First-principles data

## MoRu2Al [#225], at the lattice parameters of NbRu2Al
AM05+SOC results
density of states within about 0.2 eV of the Fermi level: 0.968 states/eV per atom
mean Fermi velocity: 2.351 10⁵ m/s

## Zr4HgGeC2 [P-6m2]
PBEsol results
density of states within about 0.2 eV of the Fermi level: 0.479 states/eV per atom

## L11 CuPt [#166], at the lattice parameters of RhPt
LDA results
density of states within about 0.2 eV of the Fermi level: 0.442 states/eV per atom
mean Fermi velocity: 7.326 10⁵ m/s

## HfTaSSe3 [P3m1]
r2SCAN results
density of states within about 0.2 eV of the Fermi level: 0.377 states/eV per atom